HSE06@PBE gives MgPb4S3Se2 [Cm] a theoretical energy band gap of 1.07 eV.